First-principles data

Task: estimate the DFT-r2SCAN result for Pd<sub>2</sub>TaGa (P4/mmm, tetragonal).
Answer: real dielectric function ε<sub>1</sub>(633 nm) -5.5 and optical dielectric constant (imaginary part, 633 nm) 14

Q: What does DFT-r2SCAN give for V<sub>6</sub>Mo<sub>5</sub>Sb (Immm, orthorhombic)?
A: The real dielectric function ε<sub>1</sub>(633 nm) is 1.4 and the optical dielectric constant (imaginary part, 633 nm) is 31.

Task: estimate the DFT-HSE06 result for BaSrNb<sub>2</sub>O<sub>6</sub> (P4/mmm, tetragonal).
Answer: computed VBM–CBM gap 0.00 eV

Q: What does r2SCAN+rVV10 give for Ba<sub>2</sub>Se (P-3m1, trigonal)?
A: The free-carrier plasma frequency is 1.14 eV, the square root of the mean-square Fermi velocity is 1.89 ×10⁵ m/s, the ρ·λ is 76.0 ×10⁻¹⁶ Ω m², the min. plasma freq. is 0.93 eV, the highest plasma frequency ω<sub>p</sub> in any direction is 1.23 eV and the resistivity × MFP along the best axis is 66.0 ×10⁻¹⁶ Ω m².

Q: What does DFT-r2SCAN give for La5Au4Ga (P4/mmm)?
A: The unscreened Drude ħω_p is 4.14 eV, the minimum unscreened ħω_p over polarizations is 3.48 eV, the lowest-energy plasmon is 11.67 eV, the plasmonic quality factor −ε<sub>1</sub>/ε<sub>2</sub> at 633 nm is 0.39, the solar absorptance of an opaque sample is 37 % and the visible light transmittance of a 10 nm film is 30 %.

Task: estimate the DFT-r2SCAN result for Mo<sub>3</sub>Mn (Pm-3n, cubic).
Answer: n(Mo 4d) per atom summed over filled states 5.3, centroid of the occupied Mo 4d PDOS (E<sub>F</sub> = 0) -2.54 eV, n(Mn 3d) per atom summed over filled states 5.6 and centroid of the occupied Mn 3d PDOS (E<sub>F</sub> = 0) -2.48 eV

Q: What does DFT-r2SCAN give for Ca3LaS4 (Cmmm)?
A: The principal component of the electric field gradient at the lanthanum site is -0.83 ×10²¹ V/m², the η<sub>Q</sub>(La) is 0.98, the size of the La NMR quadrupolar coupling C<sub>Q</sub> is 4.14 MHz and the max. NQR freq. (La) is 0.796 MHz.

Task: estimate the HSE06+SOC result for weberite-type Ag<sub>2</sub>Te<sub>2</sub>O<sub>7</sub>.
Answer: conduction-band effective mass along the lightest axis 0.39 m₀, largest eigenvalue of the electron effective-mass tensor 0.81 m₀, conduction-band density-of-states effective mass 0.53 m₀, N<sub>C</sub> (300 K) 9.8e+18 per cm³, hole effective mass 5.6 m₀ and m<sub>h</sub>* in the lightest direction 3.7 m₀

Task: estimate the DFT-r2SCAN result for silver copper sulfide (Cmcm, orthorhombic).
Answer: conduction-band density-of-states effective mass 1.0 m₀, N<sub>C</sub> (300 K) 2.6e+19 per cm³, energy of the next conduction band above the lowest one 0.92 eV, hole effective mass 0.52 m₀, hole DOS mass m<sub>dh</sub> 0.74 m₀ and 300 K effective density of valence-band states N<sub>V</sub> 1.6e+19 per cm³

Task: estimate the DFT-HSE06 result for Na4Cu(P3O9)2·4H2O (P-1).
Answer: computed minimum vertical gap between the valence and conduction bands 4.80 eV

Q: What does r2SCAN+rVV10 give for C<sub>18</sub>H<sub>10</sub>Ca<sub>2</sub>CuO<sub>14</sub> (P-1, triclinic)?
A: The hole effective mass at 13° from [1−10] is 10 m₀ and the hole eff. mass (19° from ab-plane normal) is 27 m₀.

Q: What does r2SCAN+rVV10 give for Na<sub>3</sub>ScSb<sub>2</sub>Te<sub>6</sub> (C2/m, monoclinic)?
A: The cell volume per atom is 30.3 Å³ per atom.

Q: What does DFT-r2SCAN give for Ca<sub>4</sub>H<sub>5</sub>Si<sub>3</sub>B<sub>5</sub>O<sub>20</sub> (P1, triclinic)?
A: The ΔE<sub>hull</sub> is 2 meV atom⁻¹, the cohesive energy (E<sub>coh</sub>) is 5.94 eV atom⁻¹ and the D<sub>calc</sub> is 3.00 g/cm³.
Experimentally, Ca4H5Si3B5O20 (bakerite, P21/c) has a density of 2.88 g/cm³.

Q: What does DFT-r2SCAN give for Ba<sub>2</sub>PtAu<sub>3</sub>Sn<sub>4</sub> (P-4m2, tetragonal)?
A: The n(Ba 5p) per atom summed over filled states is 6.0, the centroid of the occupied Ba 5p PDOS (E<sub>F</sub> = 0) is -13.70 eV, the n(Pt 5d) per atom summed over filled states is 9.2, the centroid of the occupied Pt 5d PDOS (E<sub>F</sub> = 0) is -2.99 eV, the n(Au 5d) per atom summed over filled states is 9.7 and the centroid of the occupied Au 5d PDOS (E<sub>F</sub> = 0) is -4.96 eV.

Task: estimate the DFT-r2SCAN result for Sc2Mo4Al3C3 (C2/c).
Answer: Sc 3d partial density of states at the Fermi level per eV per Sc atom 0.58, Mo 4d partial density of states at the Fermi level per eV per Mo atom 1.11, Al 3p partial density of states at the Fermi level per eV per Al atom 0.23 and C 2p partial density of states at the Fermi level per eV per C atom 0.12

Task: estimate the r2SCAN+rVV10 result for SrCuSbTe<sub>3</sub> (P2<sub>1</sub>/m, monoclinic).
Answer: enthalpy of formation -0.69 eV atom⁻¹

Q: What does DFT-r2SCAN give for NaMo6Se8 (R-3)?
A: The mean interband ε″ (800–2500 nm) is 8.2.

Task: estimate the DFT-HSE06 result for Ca<sub>2</sub>GaGeN (P2<sub>1</sub>/m, monoclinic).
Answer: computed VBM–CBM gap 0.41 eV

Q: What does DFT-r2SCAN give for Sc4SiTe3 (P2/c)?
A: The Sc 3d partial density of states at the Fermi level per eV per Sc atom is 0.81, the Si 3p partial density of states at the Fermi level per eV per Si atom is 0.046, the Te 5s partial density of states at the Fermi level per eV per Te atom is 0.003 and the Te 5p partial density of states at the Fermi level per eV per Te atom is 0.050.

Task: estimate the r2SCAN+rVV10 result for KSrHgBi (F-43m, cubic).
Answer: electron effective mass 0.23 m₀

Task: estimate the DFT-r2SCAN result for BaPdZnAs<sub>2</sub> (I-4m2, tetragonal).
Answer: D<sub>calc</sub> 6.85 g/cm³

Task: estimate the r2SCAN+U result for Ba<sub>3</sub>NiO<sub>5</sub> (I4/mcm, tetragonal).
Answer: average Bader volume per Ba atom 22.9 Å^3, average Bader volume per Ni atom 9.2 Å^3 and average Bader volume per O atom 15.0 Å^3

Task: estimate the r2SCAN+rVV10 result for SnTeI6 (C2/m).
Answer: n(Sn 5s) per atom summed over filled states 1.6, centroid of the occupied Sn 5s PDOS (E<sub>F</sub> = 0) -6.90 eV, n(Sn 5p) per atom summed over filled states 2.0, n(Te 5s) per atom summed over filled states 2.0, centroid of the occupied Te 5s PDOS (E<sub>F</sub> = 0) -11.81 eV and n(Te 5p) per atom summed over filled states 3.5

Task: estimate the DFT-HSE06 result for In(SO<sub>4</sub>)(OH) (C2/c, monoclinic).
Answer: computed minimum vertical gap between the valence and conduction bands 5.38 eV and computed energy gap including spin-orbit interaction 5.38 eV